Calculated properties

Within r2SCAN meta-GGA, Ti<sub>5</sub>Mn<sub>7</sub> in P-3m1, #164 is found to have a volume per atom of 14.3 Å^3/atom.

A (110) slab of BST50 in I4mm, #107 was studied in r2SCAN meta-GGA (remark: from the mean of two faces 3.3 eV apart), where its VBM depth below vacuum (semi-local functional) equals 4.96 eV and its semilocal electron affinity χ = E<sub>vac</sub> − E<sub>C</sub> equals 2.70 eV.

Within TASK, YAlSe<sub>3</sub> in Pm, #6 is found to have a calculated smallest vertical gap minus fundamental gap at the TASK level of 0.07 eV.

Ca<sub>3</sub>BiAs in Pmmn, #59 was studied in r2SCAN+rVV10, where its formation enthalpy equals -1.23 eV/atom.

A (001) slab of Hf<sub>4</sub>TaN<sub>4</sub> in I4/m, #87 was studied in BEEF-vdW, on RPBE's structures, where its ΔE<sub>ads</sub> of O* (DFT, BEEF-vdW) equals -2.40 eV.

Ba<sub>8</sub>Sr<sub>23</sub>NiO<sub>32</sub> in Pmmm, #47 was studied in r2SCAN meta-GGA, where its volume per atom equals 18.1 Å^3/atom.

Within r2SCAN meta-GGA, Sc4GeS3 in I4/mmm is found to have a formation enthalpy of -1.86 eV/atom.

Ba2Ti11O24 in P1 was studied in HSE06 hybrid DFT, where its total magnetic moment per atom equals 0.00 μ_B/atom.

CaHfSb<sub>2</sub> in R-3m, #166 was studied in r2SCAN meta-GGA, where its modulus of elasticity in shear equals 36 GPa and its Young's modulus (Y) equals 91 GPa.

Measurements on Mo5SiB2 (I4/mcm) find a density of 8.8 g/cm³ (T2, tetragonal D8). Within r2SCAN meta-GGA, molybdenum borosilicide (T2) is found to have a calculated density of 8.74 g/cm^3, an energy above the lowest-energy combination of other phases of 1 meV atom⁻¹, an E<sub>coh</sub> per atom of 6.06 eV/atom and a density of states at the Fermi level of 0.57 per eV per atom.

Within an optimally tuned hybrid with spin-orbit coupling, Cu<sub>3</sub>PSe<sub>3</sub>S in Cm, #8 is found to have a calculated band-gap energy of 1.10 eV.

GeSiSe<sub>4</sub> in I-4, #82 was studied in r2SCAN meta-GGA, where its formation enthalpy equals -0.41 eV/atom.